Calculated properties

[GGA-PBEsol] tetragonal WNi2Si2 (space group I4/mmm, no. 139): average volume per atom = 12.2 Å3/atom
[HSE] tetragonal MgSc2Co (space group P4/mmm, no. 123): average volume per atom = 20.2 Å3/atom